Simulation summary

| crystal | system | method | remark | result |
|---|---|---|---|---|
| amorphous SiO2 with 4.1 OH groups/nm² | B atom (in BHO; bonded to O, and to 2 O of the surface) of the adsorbed product of the step O-H* + O-B(OH)2* → (O)2B(OH)* + H2O (earlier: BCl3 binds at O-H and loses Cl as HCl, then H2O replaces the grafted group's Cl with OH, releasing HCl (twice)), coverage 0.69 × 10¹⁴ cm⁻² | HSE06 ΔSCF on r²SCAN+rVV10 geometries | its lab check passed, but had no case like this; one small patch, and a learned potential made the glass; the surface is metastable, as it has a lower form; the product may have lower forms | BE(B 1s) relative to E_vac of the surface prior to adsorption (single-line experimental calibration) 199.12 eV |
| Mo(110)/a-SiO2/Mo(110) stack with 1.8 extra O atoms per nm² | added B atom (bonded to 2 O at 1.39 to 1.40 Å and 3 Mo at 2.27 to 2.67 Å; 1.7 Å into the amorphous SiO2 from the electrode's outer plane) at interstitial B (1.7 Å into the amorphous SiO2 from the electrode's outer plane) in a stack | r²SCAN ΔSCF | atoms' shifts narrowly missed their lab check; one small model of the interface; the stack has a lower, rebuilt form; includes a wider rearrangement of the stack; the oxide's binding energies are probably too high | B 1s BE (vs. E_F, calibrated to one measured line) 190.66 eV |
| F-capped Si(111) with F bonded 1:1 to the top-layer Si atoms | B atom (in BCl2; bonded to 2 Cl, and to F of the surface) of reacted BCl3 (split into BCl2F (with F from the slab, with no bond to the surface) and Cl (on Si)), coverage 0.87 × 10¹⁴ cm⁻² | r²SCAN ΔSCF on r²SCAN+rVV10 geometries | its lab check passed, but had no case like this; an idealized termination; other products may be lower | BE(B 1s) relative to E_vac of the surface prior to adsorption (single-line experimental calibration) 199.90 eV |
| Si0.5Ge0.5(100)(2×1) surface with one hydrogen atom bonded to each end of every dimer | B atom (bonded to 4 H, and to Si of the surface) of intact adsorbed BH3, coverage 0.82 × 10¹⁴ cm⁻² | r²SCAN ΔSCF on r²SCAN+rVV10 geometries | its lab check passed, but had no case like this; one random arrangement of the alloy | BE(B 1s) relative to E_vac of the surface prior to adsorption (single-line experimental calibration) 192.98 eV |
| clean Pd(111) surface | B atom (in B2H5; bonded to 3 H and B, and to 2 Pd of the surface; one of 2 alike) of reacted B2H6 (split into B2H5 (on Pd) and H (on Pd)), coverage 0.95 × 10¹⁴ cm⁻² | PBEsol ΔSCF on r²SCAN+rVV10 geometries | its lab check passed, but had no case like this; other products may be lower | B 1s binding energy (referenced to the Fermi level, calibrated to one measured line) 188.98 eV |
| β-Si3N4(0001) slab terminated by 6.0 OH and 6.0 NH per square nanometer of surface | B atom (bonded to 3 Cl, and to O of the surface) of intact adsorbed BCl3, coverage 0.67 × 10¹⁴ cm⁻² | r²SCAN ΔSCF on r²SCAN+rVV10 geometries | its lab check passed, but had no case like this; the surface is metastable, as it has a lower form; a bond of the surface opens | BE(B 1s) relative to E_vac of the surface prior to adsorption (single-line experimental calibration) 198.10 eV |